DFT (PBEsol) predicts that cubic Ni4CoMn4Li3Ge4 (space group P-43m) has a phonon-limited electrical resistivity at 300 K in the lowest-resistivity direction of 22.07 micro-ohm cm, a mean spin polarization of the phonon-limited electrical conductivity of 93 %, an absolute value of the average spin polarisation of the phonon-limited current of 93 % and a maximum current spin polarization in any direction (electron–phonon scattering only) of 93 %.